Calculated properties

Q: What does r²SCAN give for Ca$_{2}$Sc$_{2}$O$_{5}$ (space group P4/mmm)?
A: The density is 3.416 g/cm³, the mean distance to the nearest neighbour is 2.146 Å, the lattice constant a is 4.002 Å, the lattice constant c is 7.588 Å and the mean distance from the Ca site to its first shell of neighbours is 2.784 Å.